HSE06 gives Ti₂CsCl₇ (P2₁/m, #11) a calculated energy band gap of 2.8 eV.
GW (G0W0 from r²SCAN) predicts that PtTbSb (F4̄3m, #216) (remark: 4f levels left out) has a calculated energy band gap of 0.6 eV.
HSE06 predicts that BiGdF₆ (Amm2, #38) has a calculated energy band gap of 6.4 eV.
HSE06 gives TlKSeO₃ (P3̄m1, #164) a calculated energy band gap of 4.2 eV.
r2SCAN gives AlPd₂₄Y₈ (Pm3̄m, #221) a calculated energy band gap of 0.0 eV.
HSE06 gives zirconium diphosphate (ZrP₂O₇) (P2₁/c, #14) a calculated energy band gap of 6.3 eV.
HSE06 gives BaCs₄P₆O₁₈ (P31c, #159) a calculated energy band gap of 7.0 eV.
HSE06 predicts that TbNdCs₂S₄ (P3̄m1, #164) (remark: 4f levels left out) has a calculated energy band gap of 3.0 eV.
HSE06 gives RbSrCdCl5 (C2/c) a calculated energy band gap of 5.5 eV.
HSE06 gives LaPb₂TlS₄ (P2/m, #10) a calculated energy band gap of 1.2 eV.
HSE06 gives RaTl₂S₂ (R3̄m, #166) a calculated energy band gap of 2.3 eV.
HSE06 predicts that FeMnCsCl₆ (P312, #149) has a calculated energy band gap of 2.3 eV.
HSE06 gives TlRb₅Cl₆ (C2/m, #12) a calculated energy band gap of 5.6 eV.
HSE06 predicts that SnAgNaBr₆ (P312, #149) has a calculated energy band gap of 1.8 eV.
HSE06 predicts that PdSrSi (P6̄m2, #187) has a calculated energy band gap of 0.0 eV.
HSE06 gives FeSrF₆ (P1̄, #2) a calculated energy band gap of 2.0 eV.